Simulation summary

| formula | symmetry | functional | result |
|---|---|---|---|
| Hf₂Rh₅GaB₂ | P4/mbm, tetragonal | r2SCAN | Hf 5d PDOS per atom integrated over occupied states 2.8; band center ε_5d − EF of occupied Hf states -3.81 eV; Rh 4d PDOS per atom integrated over occupied states 8.2; band center ε_4d − EF of occupied Rh states -3.77 eV; Ga 4s PDOS per atom integrated over occupied states 1.1; band center ε_4s − EF of occupied Ga states -7.88 eV |
| Ba₂Ga₂As₂P | C2/m, monoclinic | r2SCAN+rVV10 | Ba 5p PDOS per atom integrated over occupied states 6.0; band center ε_5p − EF of occupied Ba states -14.31 eV; Ga 4s PDOS per atom integrated over occupied states 1.2; band center ε_4s − EF of occupied Ga states -7.11 eV; Ga 4p PDOS per atom integrated over occupied states 2.0; As 4s PDOS per atom integrated over occupied states 1.6 |
| Ba₆AsPo₂I₃ | C2/m, monoclinic | r2SCAN+rVV10 | Po 6p PDOS per atom integrated over occupied states 5.4; band center ε_6p − EF of occupied Po states -3.39 eV; I 5p PDOS per atom integrated over occupied states 5.7; band center ε_5p − EF of occupied I states -5.54 eV |
| BaTe | P6₃/mmc, hexagonal | r2SCAN+rVV10 | Ba 5p PDOS per atom integrated over occupied states 6.0; Ba 5p-band center vs. VBM (occupied states) -12.77 eV; Te 5s PDOS per atom integrated over occupied states 1.9; Te 5s-band center vs. VBM (occupied states) -9.38 eV; Te 5p PDOS per atom integrated over occupied states 5.4; Te 5p-band center vs. VBM (occupied states) -1.05 eV |